First-principles data

crystal	space group	case	method	remark	result
scission of CHC* into C2* and H* on γ-TiAl(110) terminated by Al	-	-	RPBE//rev-vdW-DF2	-	forward activation barrier from the adsorbed reactant 1.38 eV
(312) twin boundary in MnP-type NiSi	-	-	DFT-PBEsol	not checked against measurements; a lower structure may exist	grain boundary energy 1.060 J/m^2
amorphous HfO2 surface bearing 6.7 OH groups per nm²	-	reaction HfCp2Cl2 → Hf(C5H5)2Cl* + Cl* (HfCp2Cl2 = dichlorobis(cyclopentadienyl)hafnium), in-plane cell area 1.19 nm²	ωB97M-V//r2SCAN+rVV10	not checked against measurements; one patch of a glass that a learned potential made	reaction energy to the adsorbed products, relative to the separated reactants -1.56 eV
3C-SiC	F-43m	interstitial As, charge +5, no free-carrier scattering	PBEsol (partly with r2SCAN force constants) + T-matrix and Boltzmann transport	the same calculation in r2SCAN missed its lab check on dopants that give free carriers; the defect's scattering is probably a little low; may not be converged in the phonon mesh	concentration of defects at which the phonon thermal conductivity at 300 K falls by 10% 1.6e+18 cm^-3; concentration of defects at which the phonon thermal conductivity at 300 K falls by 50% 2.8e+19 cm^-3